Simulation summary

We ran r²SCAN+rVV10 on NpHgSr₂S₅ (Cmc2₁, No. 36) and found that its me* along a is 5.2 m_e, its electron mass parallel to the c-axis is 19 m_e and its b-axis electron effective mass is 36 m_e. We ran r²SCAN on strontium pentafluoroaluminate (P2₁2₁2₁, No. 19) and found that its b-axis electron effective mass is 0.51 m_e, its me* along a is 0.53 m_e and its electron mass parallel to the c-axis is 0.53 m_e. When AlCu₂Ac₃O₉ (P3̄m1, No. 164) is calculated with r²SCAN, the effective mass of conduction electrons within the a–b plane is 0.70 m_e and the electron mass parallel to the c-axis is 0.81 m_e. We ran r²SCAN+rVV10 on C₂₀H₃₂Cl₂MnN₄O₁₂ (P1̄, No. 2) and found that its electron effective mass me* (5° off the b-axis) is 1.1 m_e, its electron effective mass at 7° from the a axis is 3.8 m_e and its me* (6° from c*) is 5.9 m_e. We ran r²SCAN+rVV10 on K₃Fr₂H₅ (C2/m, No. 12) and found that its electron m* at 2° relative to [101̄] is 0.46 m_e, its b-axis electron effective mass is 0.50 m_e and its electron m* at 21° relative to [101] is 0.53 m_e. We ran r²SCAN on InLiSiF₆ (P312, No. 149) and found that its effective mass of conduction electrons within the a–b plane is 0.70 m_e and its electron mass parallel to the c-axis is 1.9 m_e. We ran r²SCAN+rVV10 on BaTeSe (Cc, No. 9) and found that its b-axis electron effective mass is 0.093 m_e, its electron effective mass at 3° from the a axis is 0.33 m_e and its me* (3° from c*) is 3.9 m_e. When Ga₄HgAs₄Se (R3m, No. 160) is calculated with r²SCAN+rVV10, the effective mass of conduction electrons within the a–b plane is 0.048 m_e and the electron mass parallel to the c-axis is 0.054 m_e. We ran r²SCAN+rVV10 on BPSe4 (P222) and found that its b-axis electron effective mass is 0.83 m_e, its me* along a is 1.2 m_e and its electron mass parallel to the c-axis is 6.8 m_e. When C₄H₄Br₂O₂ (Pbca, No. 61) is calculated with r²SCAN+rVV10, the electron mass parallel to the c-axis is 0.90 m_e, the me* along a is 2.0 m_e and the b-axis electron effective mass is 19 m_e. We ran r²SCAN+rVV10 on CoLa₆Br₁₀ (P1̄, No. 2) and found that its electron effective mass at 21° from the a axis is 8.2 m_e, its me* (12° from c*) is 13 m_e and its electron m* at 19° relative to [110] is 16 m_e. We ran r²SCAN on ZrBa₂H₈ (Pnma, No. 62) and found that its electron mass parallel to the c-axis is 1.9 m_e, its b-axis electron effective mass is 2.4 m_e and its me* along a is 4.5 m_e. We ran r²SCAN on AgIrF6 (I-4m2) and found that its effective mass of conduction electrons within the a–b plane is 43 m_e and its electron mass parallel to the c-axis is 7.7 m_e. We ran r²SCAN+rVV10 on C₁₄H₁₂ClNO₂ (P1̄, No. 2) and found that its electron effective mass at 4° from the a axis is 5.1 m_e and its effective electron mass at 6° to the b* axis is 38 m_e. When InKCl₂F₂ (P4/mmm, No. 123) is calculated with r²SCAN, the effective mass of conduction electrons within the a–b plane is 0.55 m_e and the electron mass parallel to the c-axis is 0.29 m_e. We ran r²SCAN+rVV10 on UY₂K₃Se₆ (C2/m, No. 12) and found that its me* along a is 0.42 m_e, its b-axis electron effective mass is 0.42 m_e and its conduction-band effective mass normal to the (001) plane is 0.71 m_e.